Calculated properties

We ran r²SCAN+rVV10 on HfO₂-SiO₂-Al₂O₃ glass (38.6 mol% SiO₂ and 13.6 mol% Al₂O₃, balance HfO₂) (remark: a learned potential made the glass) and found that its harmonic specific heat at 500 K is 0.498 J/(g K) and its harmonic specific heat at 600 K is 0.522 J/(g K).